Calculated properties

- Ag₂CdSiTe₃S [Cm]: r²SCAN+rVV10 Ag a-axis RMS displacement at 298 K 0.198 angstrom, RMS atomic displacement (Ag, b axis, 298 K) 0.202 angstrom, rms vibrational amplitude of silver in the c direction at 298 K 0.194 angstrom, Cd a-axis RMS displacement at 298 K 0.157 angstrom, RMS atomic displacement (Cd, b axis, 298 K) 0.147 angstrom, rms vibrational amplitude of cadmium in the c direction at 298 K 0.167 angstrom
- BaAu₂GeS₄ [I222]: r²SCAN+rVV10 Ba a-axis RMS displacement at 298 K 0.157 angstrom, RMS atomic displacement (Ba, b axis, 298 K) 0.152 angstrom, rms vibrational amplitude of barium in the c direction at 298 K 0.122 angstrom, Au a-axis RMS displacement at 298 K 0.121 angstrom, RMS atomic displacement (Au, b axis, 298 K) 0.155 angstrom, rms vibrational amplitude of gold in the c direction at 298 K 0.127 angstrom
- AgCuCdGeSe₄ [I4̄]: r²SCAN+rVV10 rms vibrational amplitude of germanium in the c direction at 298 K 0.104 angstrom, rms vibrational amplitude of germanium in a direction perpendicular to c at 298 K 0.104 angstrom, rms vibrational amplitude of selenium in the c direction at 298 K 0.122 angstrom, rms vibrational amplitude of selenium in a direction perpendicular to c at 298 K 0.125 angstrom
- TiP₂Se₆ [R3]: r²SCAN+rVV10 rms vibrational amplitude of titanium in the c direction at 298 K 0.124 angstrom, rms vibrational amplitude of titanium in a direction perpendicular to c at 298 K 0.094 angstrom, rms vibrational amplitude of phosphorus in the c direction at 298 K 0.111 angstrom, rms vibrational amplitude of phosphorus in a direction perpendicular to c at 298 K 0.097 angstrom, rms vibrational amplitude of selenium in the c direction at 298 K 0.125 angstrom, rms vibrational amplitude of selenium in a direction perpendicular to c at 298 K 0.112 angstrom
- LaAuOTe [Cmme]: r²SCAN La a-axis RMS displacement at 298 K 0.074 angstrom, RMS atomic displacement (La, b axis, 298 K) 0.077 angstrom, rms vibrational amplitude of lanthanum in the c direction at 298 K 0.089 angstrom, Au a-axis RMS displacement at 298 K 0.156 angstrom, RMS atomic displacement (Au, b axis, 298 K) 0.143 angstrom, rms vibrational amplitude of gold in the c direction at 298 K 0.128 angstrom
- Y₂VO₄(AsO₄) [I4̄m2]: r²SCAN rms vibrational amplitude of yttrium in the c direction at 298 K 0.060 angstrom, rms vibrational amplitude of yttrium in a direction perpendicular to c at 298 K 0.069 angstrom, rms vibrational amplitude of vanadium in the c direction at 298 K 0.054 angstrom, rms vibrational amplitude of vanadium in a direction perpendicular to c at 298 K 0.068 angstrom, rms vibrational amplitude of arsenic in the c direction at 298 K 0.054 angstrom, rms vibrational amplitude of arsenic in a direction perpendicular to c at 298 K 0.068 angstrom
- BaB5O7F3 [Cmc21]: r²SCAN Ba a-axis RMS displacement at 298 K 0.074 angstrom, RMS atomic displacement (Ba, b axis, 298 K) 0.124 angstrom, rms vibrational amplitude of barium in the c direction at 298 K 0.092 angstrom, B a-axis RMS displacement at 298 K 0.076 angstrom, RMS atomic displacement (B, b axis, 298 K) 0.133 angstrom, rms vibrational amplitude of boron in the c direction at 298 K 0.087 angstrom
- epsilon-Ag₂V₄O₁₁ [C2/m]: r²SCAN O a-axis RMS displacement at 298 K 0.100 angstrom, RMS atomic displacement (O, b axis, 298 K) 0.099 angstrom, rms vibrational amplitude of oxygen in the c direction at 298 K 0.101 angstrom
- BaAgAuGeSe₄ [C2]: r²SCAN+rVV10 Se a-axis RMS displacement at 298 K 0.121 angstrom, RMS atomic displacement (Se, b axis, 298 K) 0.135 angstrom, rms vibrational amplitude of selenium in the c direction at 298 K 0.124 angstrom
- RuP₃O₉ [P1̄]: r²SCAN O a-axis RMS displacement at 298 K 0.103 angstrom, RMS atomic displacement (O, b axis, 298 K) 0.100 angstrom, rms vibrational amplitude of oxygen in the c direction at 298 K 0.099 angstrom
- Fe(N2H5)2(SO4)2 [P-1]: r²SCAN+U+rVV10 rms vibrational amplitude of oxygen in the c direction at 298 K 0.129 angstrom
- WP₃O₉ [Cc]: r²SCAN+U W a-axis RMS displacement at 298 K 0.070 angstrom, RMS atomic displacement (W, b axis, 298 K) 0.075 angstrom, rms vibrational amplitude of tungsten in the c direction at 298 K 0.074 angstrom, P a-axis RMS displacement at 298 K 0.079 angstrom, RMS atomic displacement (P, b axis, 298 K) 0.080 angstrom, rms vibrational amplitude of phosphorus in the c direction at 298 K 0.083 angstrom
- NH₄BAsO₄F [Cc]: r²SCAN+rVV10 N a-axis RMS displacement at 298 K 0.126 angstrom, RMS atomic displacement (N, b axis, 298 K) 0.121 angstrom, rms vibrational amplitude of nitrogen in the c direction at 298 K 0.113 angstrom, H a-axis RMS displacement at 298 K 0.193 angstrom, RMS atomic displacement (H, b axis, 298 K) 0.182 angstrom, rms vibrational amplitude of hydrogen in the c direction at 298 K 0.182 angstrom
- InSnVF₆ [P1]: r²SCAN+U+rVV10 In a-axis RMS displacement at 298 K 0.146 angstrom, RMS atomic displacement (In, b axis, 298 K) 0.156 angstrom, rms vibrational amplitude of indium in the c direction at 298 K 0.151 angstrom, Sn a-axis RMS displacement at 298 K 0.144 angstrom, RMS atomic displacement (Sn, b axis, 298 K) 0.129 angstrom, rms vibrational amplitude of tin in the c direction at 298 K 0.131 angstrom
- InAlTe₃ [Cc]: r²SCAN+rVV10 Te a-axis RMS displacement at 298 K 0.125 angstrom, RMS atomic displacement (Te, b axis, 298 K) 0.123 angstrom, rms vibrational amplitude of tellurium in the c direction at 298 K 0.131 angstrom
- 4H-ZnSe [P63mc]: r²SCAN rms vibrational amplitude of zinc in the c direction at 298 K 0.113 angstrom, rms vibrational amplitude of zinc in a direction perpendicular to c at 298 K 0.113 angstrom, rms vibrational amplitude of selenium in the c direction at 298 K 0.097 angstrom, rms vibrational amplitude of selenium in a direction perpendicular to c at 298 K 0.099 angstrom